Simulation summary

At the r2SCAN+rVV10 level, C16H14CaO8 (C2/c) shows an elastic constant C44 of 3.8 GPa, an elastic constant C55 of 8.3 GPa, an elastic constant C66 of 9.1 GPa, an elastic constant C15 of -10.2 GPa, an elastic constant C25 of 0.6 GPa and an elastic constant C35 of -6.4 GPa.